First-principles data

1. NaCoRhF6 in P312: PET-OMat-S (machine-learned potential) VRH shear modulus G 18.38 GPa, E_VRH 47.45 GPa, C11 84.91 GPa, C12 39.88 GPa, C13 24.51 GPa, C33 35.40 GPa
2. KNbS3 in Pm-3m: DFT-LDA volume 21.7 Å^3/atom
3. Cu4AgAl5 in P4/mmm, uniaxially strained by +2.4% along [110], zero transverse strain: HSEsol density of states within about 0.2 eV of the Fermi energy 0.253 states/eV per atom, E(ε) − E(0) 5.179 meV/atom, σ (uniaxial, tension positive) 4.885 GPa
4. LuAu2 in P6/mmm, +1.2% [0001] uniaxial strain: r2SCAN meta-GGA (remark: without LO-TO splitting) highest-frequency Γ mode without LO–TO splitting 155 cm⁻¹
5. CdPb3Zn2O6 in Cmm2: rev-vdW-DF2 ΔE_f -1.12 eV per atom
6. Pb2HgSe2Te in Cm: DFT (PBEsol) (remark: without LO-TO splitting) highest-frequency Γ mode without LO–TO splitting 154 cm⁻¹
7. lutetium sesquisulfide in R-3m: PBEsol+D3 effective mass of electrons 0.53 mₑ
8. GaIn3As2Sb2 in Pm: rev-vdW-DF2 volume 30.7 Å^3/atom
9. CsKNaP in P-3m1: DFT-LDA ΔE_f -0.42 eV per atom
10. ordered Sn0.5Si0.5O2 in P312, (0001) plane strained biaxially by -3%: r2SCAN meta-GGA calculated lowest direct band-gap energy E_dir 2.520 eV
11. Cu2HgSnTe4 in I-42m, +2.4% [001] uniaxial strain: r2SCAN meta-GGA E(ε) − E(0) 1.848 meV/atom, σ (uniaxial, tension positive) 0.893 GPa
12. Ag2HgPbS2Te2 in C2: DFT (PBEsol) density of states within about 0.2 eV of the Fermi energy 0.253 states/eV per atom
13. PtAs in P6_3/mmc: PET-OMat-S (machine-learned potential) (remark: without LO-TO splitting) highest-frequency Γ mode without LO–TO splitting 166 cm⁻¹
14. LuMoO4 in C2/c: PET-OMat-S (machine-learned potential) lowest q = 0 optical phonon frequency ν_opt (minus sign if imaginary) 100.1 cm⁻¹
15. Nb2Co3NiSi6 in R3m: mBEEF calculated band gap E_g 0.00 eV
16. WNbPt2 in Cmmm, at the lattice parameters of WMoPt2: SevenNet-l3i5 (machine-learned potential) VRH shear modulus G 78.43 GPa, E_VRH 217.0 GPa, ν_VRH 0.383, v_L (polycrystal) 4.817 km/s, transverse elastic wave velocity in the polycrystal 2.095 km/s, Debye temperature from elastic constants 282.6 K